1. tetragonal Ti5Te4(110) on tetragonal SnO2(101): r2SCAN+rVV10 shortest interfacial contact distance 1.76 Å, interface dipole (ID) -1.75 eV
2. P6/mmm LaZn5(11-21) on F-43m BAs(110): r2SCAN+rVV10 shortest interfacial contact distance 2.12 Å, interface dipole (ID) -1.43 eV